First-principles data

Crystal, Symmetry, Theory, ΔE_f [eV per atom]
RuCo3Al4, P4/mmm, HSE06 hybrid DFT, -0.6